DFT results

Fe3PtNi4 (C2/m), -3% biaxial strain in the (010) plane / TM / net magnetic moment 1.42 μB/atom
BaYLiS3 (P21/m) / GGA-PBEsol / mean electron effective mass 0.45 m_e
GaV₂C (P6₃/mmc, No. 194), ε_biax = +1% in the (0001) plane / r2SCAN+D3(BJ)-ATM+SOC / volume 11.8 Å³/atom
LuSb₂O₄Cl (P4/mmm, No. 123) / GGA-PBEsol / elastic constant C13 36.16 GPa / elastic constant C33 104.2 GPa / elastic constant C44 30.45 GPa / Poisson's ratio (Hill average) 0.266 / longitudinal speed of sound in a polycrystal 4.622 km/s / transverse speed of sound in a polycrystal 2.609 km/s
ordered Mg₀.₈Zn₀.₂Se (R-3m, No. 166) / r2SCAN+D4 / volume 19.8 Å³/atom
Mg₂SnPb₂Se₅ (I4mm, No. 107) / PET-OMat-S (machine-learned potential) / volume 26.6 Å³/atom
CaCuBi (P4/nmm) / GGA-PBEsol / formation energy -0.48 eV/atom
MAX-phase GaTa₂C, at 16 GPa / rSCAN / density of states within about 0.2 eV of the Fermi level 0.318 states/eV per atom
C6H12Cl2HgN4Se3 (P-1) / vdW-DF / mean electron effective mass 1.85 m_e
yttrium ruthenate pyrochlore, uniaxial strain ∥ [001]: -1% / HSE (remark: doubtful: the cells may be in different spin or electronic states, so their differences needn't come from the stated change) / net magnetic moment 0.00 μB/atom
TiInSn (Cmcm) / PET-MAD-S 1.6 (machine-learned potential) (remark: without LO-TO splitting) / highest zone-center phonon frequency 226 cm-1
Cs₂SiH₆ (Fm-3m, No. 225), uniaxial strain ∥ [001]: -1% / GGA-PBEsol / energy relative to the unstrained cell 0.248 meV/atom / uniaxial stress, positive in tension -0.231 GPa
MoMgF₆ (Fm-3m, No. 225) / r2SCAN+SOC / net magnetic moment 0.25 μB/atom
ordered Sn₀.₅Ge₁.₅Pb₃ (I-4m2, No. 119) / PET-MAD-S 1.6 (machine-learned potential) / volume 35.2 Å³/atom
SnGaFeZr₆ (P-6, No. 174), ε_biax = -3% in the (0001) plane / DFT-LDA / density of states within about 0.2 eV of the Fermi level 1.285 states/eV per atom
GaRu₄Ge₃ (R3, No. 146) / SevenNet-l3i5 (machine-learned potential) (remark: without LO-TO splitting) / highest zone-center phonon frequency 275 cm-1